Calculated properties

Ga2AlInTeSe3 (space group Cm), biaxial ε∥ = -0.8%, (100) plane | HSE06+D3(BJ) (remark: without LO-TO splitting) | ω_max(Γ): 394 1/cm
TiTaSi (space group Fmmm) | PBEsol+DMFT | largest long-lived d-shell local moment in the paramagnetic state: 0.086 μ_B | largest instantaneous d-shell magnetic moment: 1.623 μ_B | m*/m_band: 1.097
Nb4Co3Ir (space group I4/mmm) | r2SCAN | average volume per atom: 14.5 Å3/atom
CaAsS3 (space group R-3) | rVV10 | heat of formation: -0.96 eV per atom
PbTe3 (space group P4/mmm) | PBEsol | bulk modulus B: 50 GPa
AlRuNb4N2 (space group P-6m2) | r2SCAN | phonon resistivity ρph perpendicular to c at T = 300 K: 66.49 μΩ cm | phonon-limited electrical resistivity ρc at 300 K: 221.2 μΩ cm | EPC constant λ: 1.015 | conduction-electron mean free path at 300 K: 2.074 nm
Mn2CoAl (space group P4mm) | MACE-MPA-0 (machine-learned potential) | bulk modulus B: 127 GPa
ordered Mg0.5Zn0.5S (space group I41/amd), at the lattice parameters of MgCdS2 | AM05 | calculated energy band gap: 0.84 eV
Na2KSb (space group Fm-3m) | PBEsol (remark: without LO-TO splitting) | ω_max(Γ): 146 1/cm
Ba2AlTaO6 (space group Fm-3m), at 4 GPa | LDA | static εr: 20.1
ordered Ba0.5Sr0.5Te (space group R-3m), [11-20] axis strained uniaxially by +3% | HSE06 | minimum optical phonon frequency ω_min at the Γ point (imaginary modes negative): 74.28 1/cm
alpha-cristobalite SiO2 (space group P41212), +1% biaxial strain in the (110) plane | PBEsol | strain energy per atom: 0.373 meV per atom | average in-plane stress (σxx + σyy)/2 (tensile > 0): 0.398 GPa
NbPt2 (space group Immm), +4.5% shear strain between [100] and [001] | HSE06 (remark: without LO-TO splitting) | ω_max(Γ): 200 1/cm
Sn3Ge4C (space group P3m1), [0001] axis strained uniaxially by +2% | HSE03 | calculated energy band gap: 0.00 eV
InRh2Fe (space group P4/mmm), [100] axis strained uniaxially by -4.5% | N12 | average volume per atom: 14.6 Å3/atom
TiZrSe3Te (space group P3m1) | mBEEF (remark: doubtful: it includes the strain energy of another functional's geometry) | heat of formation: -1.20 eV per atom